When the reaction GeCl4(g) → GeCl3* + Cl* (dissociative adsorption) at two neighbouring top atoms (bare Si and bare Si) on H-terminated Si(111) except at the reaction site (1.15 nm² cell) is calculated with transition-state theory on HSE06-D3(BJ)//r2SCAN+rVV10 (remark: r2SCAN+rVV10 missed its lab check on barriers), the log10 of the rate constant in s⁻¹ from the adsorbed state at 1000 °C is 12.3.